- TiNb2Se6, Cl_Se (next to 1 Nb and 2 Ti) in a sheet, 1 in 18: vdW-DF-C09 density of states within about 0.4 eV of the Fermi level 0.422 states/eV per atom
- Y4Ba2Se3S3 in C2/m: r2SCAN density of states within about 0.4 eV of the Fermi level 0.393 states/eV per atom, energy of mixing from BaY2S3 and BaY2Se3 in the P-3m1 structure 13.69 meV/atom
- Ca2ZnNAs in P4/mmm: LDA density of states within about 0.4 eV of the Fermi level 0.116 states/eV per atom
- ScPtPdIn in F-43m, Tl substituting for In, 1 in 8: HSE06 density of states within about 0.4 eV of the Fermi level 0.382 states/eV per atom
- In2AuNiPd in P3m1, neutral Au_Ni (next to 1 Au, 7 In and 3 Ni), 30-atom cell: HSE12 density of states within about 0.4 eV of the Fermi level 0.315 states/eV per atom
- FeMn in P-6m2, Mo_Fe, 1 in 18: r2SCAN density of states within about 0.4 eV of the Fermi level 1.163 states/eV per atom
- ThSi2-type YSi2 in I4_1/amd: PBEsol+SOC density of states within about 0.4 eV of the Fermi level 0.429 states/eV per atom
- CoSiGe in F-43m: LDA density of states within about 0.4 eV of the Fermi level 0.395 states/eV per atom, energy of mixing from CoSi2 and CoGe2 in the Fm-3m structure 46.26 meV/atom
- Sc3SnCN in P-3m1, neutral Sc-on-Sn antisite, 36-atom cell: vdW-DF-C09 (remark: doubtful: the average over energy may be far from the value at the Fermi level itself, and can even change the other way) density of states within about 0.4 eV of the Fermi level 0.425 states/eV per atom
- ordered RuGe0.5Sn0.5 in P4/mmm: optB88-vdW density of states within about 0.4 eV of the Fermi level 0.339 states/eV per atom
- CrB-type ZrSi, Ge_Si, 1 in 12: rev-vdW-DF2 density of states within about 0.4 eV of the Fermi level 0.340 states/eV per atom
- V2WNb3C6 in Pm, Mo_Nb (site 3 of 3), 1 in 6: r²SCAN+SOC density of states within about 0.4 eV of the Fermi level 0.428 states/eV per atom
- ordered ScGa2.5Al0.5 in Pbam, neutral Va_Sc, 32-atom cell: N12 density of states within about 0.4 eV of the Fermi level 0.375 states/eV per atom
- GaY6Te5 in C2/m: LDA density of states within about 0.4 eV of the Fermi level 0.440 states/eV per atom
- SnIr2LaGe in Cmme: r2SCAN density of states within about 0.4 eV of the Fermi level 0.540 states/eV per atom
- Heusler Co2MnSi in Fm-3m, Ru_Co, 1 in 16: r2SCAN density of states within about 0.4 eV of the Fermi level 0.336 states/eV per atom, spin polarisation near the Fermi level 85.48 %, net spin moment of the cell 39 μB, largest spin moment on one atom 3.205 μB